Calculated properties

Crystal  Symmetry  Case  Theory  Result
Ti3TaAl2C2  No. 156  -  DFT-HSE06  D(E) averaged from about 0.2 eV below to about 0.2 eV above EF 0.231 states/eV per atom
CaIrCu  Imma  on the lattice of CaIrPd  DFT (LDA)  D(E) averaged from about 0.2 eV below to about 0.2 eV above EF 0.746 states/eV per atom
BaSi2  No. 186  -  optB88-vdW  D(E) averaged from about 0.2 eV below to about 0.2 eV above EF 0.165 states/eV per atom
ScPt  No. 63  -  DFT-r2SCAN  D(E) averaged from about 0.2 eV below to about 0.2 eV above EF 0.711 states/eV per atom; mean magnitude of the group velocity on the Fermi surface 4.124 10⁵ m/s; isotropically averaged Drude plasma energy 4.951 eV; directionally averaged resistivity–mean free path product 10.50 10⁻¹⁶ Ω m²